DFT results

* BaAuC6 in R-3m: r2SCAN+rVV10 formation energy -0.22 eV/atom
* Hg2CdSe3 in Cc: r2SCAN+rVV10 elongation of the equilibrium shape 1.01, flatness of the equilibrium shape 1.02, share of the equilibrium shape on its main form of face 32 %, mean surface energy of the equilibrium shape 0.36 J/m², formation energy of a 5 nm particle -0.305 eV per atom, sphericity of the equilibrium shape 0.91
* Hf9Os4B in P63/mmc, compare: mixture: BEEF-vdW against the same mixture relaxed again energy in BEEF-vdW above the mixture of its competing phases 112 meV per atom
* SeO2 in Pbcm: r2SCAN+rVV10 shear modulus 21 GPa, Young's modulus 52 GPa
* Li2GeI2Br2 in R-3m: HSE06+D3 calculated band gap 2.78 eV
* MoRu5Al7 in P4/nmm: DFT (r2SCAN) root-mean-square Fermi velocity 5.14 10⁵ m/s, plasma frequency along a 4.74 eV, plasma frequency along b 4.74 eV, plasma frequency along c 0.83 eV
* CsSnP3 in R-3m: vdW-DF-cx density 3.74 g/cm³, energy above competing phases 30 meV/atom
* Mg24Zn7RuO32 in Pm-3m: DFT (r2SCAN) electronic permittivity by r2SCAN 3.57
* WGe in P4/nmm: DFT (r2SCAN) density 14.00 g/cm³, energy above competing phases 113 meV/atom, cohesive energy 5.81 eV/atom, states at Fermi level 0.16 per eV per atom
* scandium monotelluride (ScTe) in P-3m1: r2SCAN+rVV10 shear modulus 35 GPa, Young's modulus 91 GPa
* ScGaO3 in R-3: DFT (r2SCAN) magnetic moment 0.00 μB/atom
* GaTiO3F in P42/m: DFT (r2SCAN) density 4.91 g/cm³, energy above competing phases 19 meV/atom, cohesive energy 5.69 eV/atom